With r2SCAN, we obtain for BeSrI4 (Pnma, No. 62) a crystal density of 4.03 g cm⁻³, a decomposition energy (negative if stable) of 45 meV atom⁻¹ and an energy of cohesion of 3.03 eV per atom.
With r2SCAN+rVV10, we obtain for LiSbO2 (Pbcn, No. 60) a crystal density of 4.48 g cm⁻³, a decomposition energy (negative if stable) of 9 meV atom⁻¹ and an energy of cohesion of 4.28 eV per atom.